DFT results

Within PBEsol, a (100) film of TaW4Mo4 (about 10 Å thick (on the ordered crystal's own axes), with Nb for the outermost Mo) is found to have a mean nearest-neighbour (NN) spacing of 2.673 Å, a z_max − z_min of the atomic positions of 7.936 Å and a dNN between a substituted site and the rest of the film of 2.614 Å. a NaBeP(101) slab (space group P4/nmm) (13.0 Å film) was studied in HSE06, where its mean nearest-neighbour (NN) spacing equals 2.394 Å, its z_max − z_min of the slab's atomic positions equals 12.36 Å and its closest atom–atom distance equals 2.109 Å. Within r2SCAN, the (110) surface of CuMoO4 (space group Cmcm) (9.6 Å film) is found to have a mean nearest-neighbour (NN) spacing of 1.761 Å, a z_max − z_min of the slab's atomic positions of 8.011 Å and a closest atom–atom distance of 1.736 Å. Within r2SCAN, the (10-10) surface of PdNiSn (space group P-62m) (18.4 Å film) is found to have a mean nearest-neighbour (NN) spacing of 2.585 Å, a z_max − z_min of the slab's atomic positions of 16.63 Å and a closest atom–atom distance of 2.526 Å.